{"compound": "amorphous SiO₂ surface carrying 4.1 × 10¹⁴ OH/cm²", "system": "band of the O-H stretch of hydrogen-bonded OH bonded to Si (the higher in wavenumber of 2 such; 2 modes per cell), cell covering 1.5 square nanometres", "method": "PBEsol", "remark": "not checked against measurements; one small patch, and a learned potential made the glass; rough, from few k-points", "in-plane infrared intensity Ix + Iy per cell [km/mol]": 1900}
{"compound": "H/Si(001)-(2×1) (fully covered apart from the reacting sites)", "system": "band of the antisymmetric stretch of H bonded to B and Si (mixed with the symmetric stretch of H bonded to B and Si; one mode per cell) at the reacting site after the step B2H6(g) → BH3* + BH3(g) (at the two atoms of one dimer (bare Si and bare Ge)), cell covering 2.4 square nanometres", "method": "rev-vdW-DF2", "remark": "not checked against measurements; the product may have lower forms", "IIR per cell (E ⊥ surface) [km/mol]": 5.2}